Simulation summary

TiNi4Ga3 (space group I4/mmm)
functional: PBEsol
density of states N(E) averaged over approximately EF ± 0.2 eV: 0.380 states/eV per atom

Ca2Cr2O5 (space group P4/mmm), on the lattice of Ca2Ti2O5
functional: OFR2
density of states N(E) averaged over approximately EF ± 0.2 eV: 0.521 states/eV per atom
spin polarisation in the vicinity of the Fermi level: 99.51 %
largest on-site spin moment: 2.700 Bohr magnetons

Co5PdCu2 (space group R3m)
functional: SevenNet-l3i5 (machine-learned potential)
K0: 192 GPa

KTaF6 (space group P42/mcm)
functional: PBEsol
calculated Eg: 6.50 eV

La2YIn3Te6 (space group C2/m)
functional: HSE06
calculated Eg: 0.66 eV

TiV4Mo (space group F-43m)
functional: PBEsol
K0: 197 GPa

Zr4Te3Se5 (space group Pm)
functional: SevenNet-l3i5 (machine-learned potential)
formation energy: -1.10 eV atom⁻¹

Sn4Ge4SeSTe6 (space group Pm), +1% (001) biaxial strain
functional: PBE0
calculated Eg: 1.32 eV

C16H11BrO (space group P1)
functional: rVV10
cell volume per atom: 10.2 Å³/atom

YCu2Sb (space group P63/mmc)
functional: PET-OMat-S (machine-learned potential)
remark: without LO-TO splitting
top zone-centre optical mode: 173 cm-1

Au5In2Sn2 (space group P-3m1), at 0.5 GPa
functional: WC
remark: doubtful
density of states N(E) averaged over approximately EF ± 0.2 eV: 0.335 states/eV per atom

Mg3Zn3S4Te2 (space group P3m1)
functional: PET-OMat-S (machine-learned potential)
K0: 48 GPa

L12 TiPd3
functional: HSE06
density of states N(E) averaged over approximately EF ± 0.2 eV: 0.235 states/eV per atom
Fermi-surface average of vF: 4.649 10⁵ m/s

Nb6PdPt (space group Pm-3)
functional: r²SCAN
remark: doubtful
density of states N(E) averaged over approximately EF ± 0.2 eV: 1.168 states/eV per atom

Fr3KBr4 (space group Cmmm), +3% uniaxial deformation along [010]
functional: r²SCAN
remark: doubtful
directionally averaged hole effective mass (harmonic mean): 1.415 m0

PdNi2Si2 (space group I4/mmm), at 6 GPa
functional: v2-sregTM
density of states N(E) averaged over approximately EF ± 0.2 eV: 0.593 states/eV per atom